Calculated properties

* single Bi atom on free-standing monolayer 1H-MoS2 with a V_MoS3 vacancy complex (one Mo and three neighbouring S, cut from the upper face): HSE06+rVV10 on r2SCAN+rVV10 geometries (remark: the same calculation in r2SCAN+rVV10 missed its lab check) E_bind at the most favourable binding site, free-atom reference, positive when bound 2.84 eV, transition-state energy for penetration relative to the free atom -1.17 eV, energy at the most stable site relative to an adatom on the pristine sheet -2.47 eV, ΔE_TS for passing through the sheet (ref. adatom on pristine sheet) -0.80 eV
* non-crystalline In–Ga–Zn oxide with [In]:[Ga]:[Zn] = 2:1:2, O atom (bonded to 2 In and 2 Zn; 3.45 Å from the defect) at interstitial H (charge +1; as a hydroxyl; nearest metals In at 2.6 Å, Zn at 2.7 Å, In at 2.7 Å, In at 2.7 Å and In at 2.8 Å): r2SCAN (remark: such values missed their lab check; a learned potential made the glass) C_Q(¹⁷O) -1.64 MHz, η (EFG) 0.84
* P21/c ZrO2 with 6.25% Al on the cation sublattice, 1.56% compensating vacancies on the O sublattice and sequential dopant filling of adjacent (010) cation planes (indexed in the polar cell), no applied stress or strain, modeled with a Zr30Al2O63 cell: LDA (remark: not checked against measurements) tr(ε_∞)/3 5.16
* AuCu3-type ScGa3, crystal structure from r2SCAN: r2SCAN + Boltzmann transport with a constant mean free path (remark: this method missed its lab check) n_H(295 K) from the magnitude of the mean Hall coefficient 3.70 ×10²² cm⁻³, Hall mobility at 295 K divided by the mean free path in nm 1.83 cm2/V·s
* amorphous InGaZnO4, Zn atom (bonded to 5 O; to 6 O without the defect; 2.29 Å from the defect) at interstitial H (charge -1; as a hydroxyl; nearest metals Zn at 2.3 Å, Ga at 2.4 Å, Zn at 2.6 Å, Ga at 2.7 Å and Zn at 2.7 Å): r2SCAN (remark: not checked against measurements; a learned potential made the glass; the structure isn't a minimum in HSE06; it may ionize in a larger cell; metals trap two of the electrons, and in HSE06 such forms are almost never as stable as charge +1; includes a lasting rearrangement of the glass; without the cell's charged background, about 0.2 eV higher per unit of positive charge; with the core hole its sign may differ) initial-state chemical shift of the Zn 1s binding energy from its mean in the defect-free film -0.11 eV, change in the atom's initial-state Zn 1s binding energy on introducing the defect 0.01 eV
* zinc blende AlN with Zn on 12.5% of the cation sites and Mo on 4.17% of the cation sites, stress-free, one quasi-random Al40Zn6Mo2N48 cell: HSE06 on r2SCAN+rVV10 geometries (remark: this method missed its lab check) calculated VBM–CBM gap (counting any defect levels) 1.31 eV
* gas-phase dissociative ionization e⁻ + WF5(NEt2) → WF5 + NEt2⁺ (rearranged) + 2 e⁻: B2GP-PLYP-D3(BJ)//ωB97X-D3(BJ) (remark: not checked against measurements) thermochemical threshold at 0 K 8.46 eV
* porous OSG (SiCOH) with CH3/Si = 2/3 (Si27C18O45H54 cell), one Cl2 molecule: r2SCAN on r2SCAN+rVV10 geometries (remark: not checked against measurements; the glass is a bond-switching model; for the intact gas, which may also react with the glass; in some cells what the saddle joins is unconfirmed, or one of the path's saddles is unconfirmed, so the barrier may be too low, or the top is approximate, as no saddle converged, or a lower path may be missing, or the barrier is only a lower bound for its path) median percolation barrier for permeation through 5 glass cells, each measured from the free gas -0.07 eV, activation energy for diffusion, from the most stable site to the top of the easiest path through the glass (median of 5 cells) 0.15 eV
* oxygen vacancy in amorphous In–Zn–O (In:Zn = 1:1): DD-PBE0 (remark: a learned potential made the glass; not checked against measurements; only 8 of 28 sites gave a value; in r2SCAN it would probably ionise first at most sites; a larger cell would probably lower r2SCAN's barrier at most sites) σ over sites of the lowest single-hop barrier for vacancy migration, charge 0 0.46 eV
* Rh(111) with a single adatom, reaction Rh(hfac)2* → Rh(hfac)2(g) at the added Rh atom (originally bonded to 3 Rh), 1.55 nm² surface cell: r2SCAN+rVV10 (remark: not checked against measurements; crowded by its periodic images; its electronic state is in doubt; r2SCAN+rVV10's magnetism here may be an artefact) ΔE_des of the etch product 5.20 eV
* β-trisilicon tetranitride, P(Si)-V(Si) pair, charge -3, Cs symmetry, local vibrational mode: the 2nd highest of 3 found about its light atoms, mostly of atoms other than the defect's P, in a phonon gap: HSE06 at r2SCAN's lattice (remark: its lab check passed, but had no case like this; further local modes may be missing) vibrational frequency in the harmonic approximation 800 1/cm
* the gas-phase dissociative electron attachment e⁻ + FeF(CO) → Fe(CO)⁻ + F: ωB97M-V//ωB97X-D3(BJ) (remark: not checked against measurements; spin-contaminated) thermochemical threshold at 0 K 4.84 eV
* polar Pca2₁ ZrO2 containing Ba on 6.25% of cation sites together with compensating O-site vacancies on 3.12% of O sites, stress-free, one Zr30Ba2O62 SQS, monodomain, 1 = long axis, 3 = polarization direction with fluorite as the nonpolar reference: LDA (remark: not checked against measurements) C11 356 GPa, C22 316 GPa, C33 321 GPa, C23 105 GPa, C13 114 GPa, C12 139 GPa
* H2O adsorbed on chlorinated α-Al2O3(0001), with 5.1 terminal Cl and 5.1 bridging OH per nm², non-dissociative adsorption, θ = 0.73 nm⁻²: r2SCAN+rVV10 min. d(O–Al), adsorbate O to surface Al 1.99 angstrom, minimum H-bond length, adsorbate O-H···Cl (H···acceptor distance) 2.32 angstrom, largest change in d(O–H) from the free to the adsorbed molecule 0.018 angstrom
* gas-phase ion-pair formation e⁻ + HNEt2 → CH3CHNHCH2CH3⁺ + H⁻ + e⁻, parent molecule: diethylamine: B2GP-PLYP-D3(BJ)//ωB97X-D3(BJ) (remark: not checked against measurements) thermochemical threshold at 0 K 8.43 eV
* normal As-As bond close to the interface between Al2O3 and the As-terminated In0.5Ga0.5As(001) surface, 1.2 Å into the In0.5Ga0.5As from interface 1, the upper As-terminated (001) face of In0.5Ga0.5As against Al2O3, at a site bonded to 1 As + 1 Ga + 1 In, Fermi level at the VBM of In0.5Ga0.5As: r2SCAN (remark: one site in one model; not checked against measurements) formation energy referenced to the neutral as-built site, charge state +1 0.34 eV, formation energy referenced to the neutral as-built site, charge state 0 0.00 eV